Calculated properties

Task: estimate the r²SCAN+rVV10 result for the reaction O-H* + AlH3(NMe3) → O-AlH2(NMe3)* + H2 (AlH3(NMe3) = trihydrido(trimethylamine)aluminium) on a-SiO₂ with an OH site density of 4.1 sites/nm² (1.45 nm² cell) (remark: one patch of a glass that a learned potential made; the slab has a lower form).
Answer: length of the Al-O bond created by the reaction, measured in the product 1.73 Å